r2SCAN+rVV10 run on α-cristobalite SiO2(101) with 4.9 single silanols per nm², band of the torsion of OH bonded to Si (one mode per cell) at the reacting site after the step Mg-O-H* + HfCl4 → Mg-O-HfCl3* + HCl (earlier: MgCp2 binds at O-H and loses Cp as CpH, then H2O replaces the grafted group's Cp with OH, releasing CpH), 1.6 nm² cell (remark: not checked against measurements; the product may have lower forms; less sure, as it couples to atoms that were held) finished: infrared band strength per cell for out-of-plane polarisation = 0.1 km/mol